* N at the [1-10]-tilt Σ3 (112) coherent twin boundary in body-centered cubic W, interstitial occupancy, solute areal density of 2.71×10¹⁴ cm⁻²: LAK + Landauer transport (remark: the same calculation in r2SCAN missed its lab check on pure metals' clean boundaries; may not be converged) RA_doped − RA_clean 0.19 fΩ m², area-specific resistance 1.29 fΩ m², mean electron reflectivity 48.7 %, conductance per area from the Landauer formula 0.3757 ×10¹⁵ S/m²
* fluorine-containing Σ = 7 (321)[-111] symmetrical tilt boundary in face-centred cubic Cu, substitutional at Cu site, 4.18 solute atoms/nm²: r²SCAN + Landauer transport (remark: this method missed its lab check on pure metals' clean boundaries; may not be converged) RA_doped − RA_clean 0.461 fΩ m², area-specific resistance 0.618 fΩ m², mean electron reflectivity 41.4 %, conductance per area from the Landauer formula 0.6699 ×10¹⁵ S/m²
* fcc Ir asymmetric Σ75 grain boundary (3 -4 0)/(2 -11 10) (52.2°) with interstitial C, site 145 of 160, sorted from most to least stable with an ML potential, 0.9 solute atoms nm⁻²: LAK + Landauer transport (remark: the same calculation in r2SCAN missed its lab check on pure metals' clean boundaries; it moved off that site as it relaxed) RA_doped − RA_clean 0.032 fΩ m², area-specific resistance 0.648 fΩ m², mean reflection coefficient for electrons arriving from the (3 -4 0) grain 56.7 %, mean reflection coefficient for electrons arriving from the (2 -11 10) grain 55.9 %, conductance per area from the Landauer formula 0.8693 ×10¹⁵ S/m²